DFT results

- Pb3SnS3Se [R3m]: PET-OMAD-S (machine-learned potential) bulk modulus 53 GPa
- ordered Sr0.25Ca0.75O [Pm-3m, cubic]: hybrid DFT (HSE06) bulk modulus 114 GPa
- Lu3As2Se [P-3m1, trigonal]: SevenNet-l3i5 (machine-learned potential) bulk modulus 77 GPa
- NaMnAs [P4/nmm], at 4.5 GPa: DFT-PBEsol bulk modulus 78 GPa
- Hf4BC3 [Pm-3m, cubic]: PET-MAD-S 1.6 (machine-learned potential) bulk modulus 199 GPa
- Pb2CdSnSe4 [R3m]: PET-MAD-S 1.6 (machine-learned potential) bulk modulus 52 GPa
- MgNbRuAl [F-43m]: PET-OMat-S (machine-learned potential) bulk modulus 150 GPa
- ZnGaAlSe4 [I-4]: MACE-MPA-0 (machine-learned potential) bulk modulus 42 GPa
- Ag9NTe3 [Pm-3m, cubic]: PET-MAD-S 1.6 (machine-learned potential) bulk modulus 62 GPa
- Cs3RhCl6 [R-3, rhombohedral]: PET-MAD-S 1.6 (machine-learned potential) bulk modulus 17 GPa
- Cu2FeAl [Fm-3m, cubic]: EAM (force field) (remark: not the ground state) bulk modulus 130 GPa
- LaHBrI [P-3m1, trigonal], at the lattice parameters of YHBrI: r²SCAN+D3(BJ) bulk modulus 46 GPa
- SrFe2O4 [Imma, orthorhombic]: rigid-ion Morse (force field) (remark: doubtful: it relaxed to a cell whose proportions differ from the given one's by over 8%) bulk modulus 145 GPa
- V5Cu [P4/mmm, tetragonal]: SevenNet-l3i5 (machine-learned potential) bulk modulus 149 GPa
- Ba2SrI6 [P-62m, hexagonal]: DFT-PBEsol bulk modulus 27 GPa
- K4In4Po3Te [Cm, monoclinic]: PET-MAD-S 1.6 (machine-learned potential) bulk modulus 21 GPa
- Mn13Fe3 [Amm2, orthorhombic]: MEAM (force field) bulk modulus 141 GPa
- ScPdSb2 [P4/nmm]: SevenNet-l3i5 (machine-learned potential) bulk modulus 68 GPa
- Co3Rh5 [P4/mmm]: DFT (r2SCAN) (remark: doubtful) bulk modulus 218 GPa
- Li7Nb12S24 [P-1, triclinic]: DFT (r2SCAN) bulk modulus 62 GPa
- RbMgAs [P4/nmm, tetragonal]: DFT (r2SCAN) bulk modulus 27 GPa
- ordered CdSn0.5Si0.5As2 [I-42m, tetragonal]: PET-MAD-S 1.6 (machine-learned potential) bulk modulus 58 GPa
- NaHgS [C2/m, monoclinic], at the lattice parameters of NaHgSe: PET-MAD-S 1.6 (machine-learned potential) bulk modulus 12 GPa
- LiAgPb2S3 [Cm, monoclinic], at the lattice parameters of NaLiPb2S3: DFT (r2SCAN) bulk modulus 22 GPa
- In4Bi3Sb [I4mm, tetragonal]: DFT (r2SCAN) (remark: doubtful: it relaxed to a cell whose proportions differ from the given one's by over 8%) bulk modulus 28 GPa
- NbVInC [P-3m1, trigonal]: DFT-PBEsol bulk modulus 164 GPa
- BaYSe2F [P4/mmm]: DFT (r2SCAN) bulk modulus 60 GPa
- B2 cobalt monoaluminide [Pm-3m, cubic]: DFT (r2SCAN) bulk modulus 199 GPa; vs lab value: bulk modulus 162 GPa (CsCl type)
- NdBiSbO4Cl [I4/mmm, tetragonal]: MACE-MPA-0 (machine-learned potential) bulk modulus 74 GPa
- TaNb3Pd2Si4 [Cm]: PET-OMat-S (machine-learned potential) bulk modulus 191 GPa
- InAlPAs [P3m1]: PET-OMat-S (machine-learned potential) bulk modulus 62 GPa
- Fr2ZrH6 [P-3m1]: DFT-PBEsol bulk modulus 14 GPa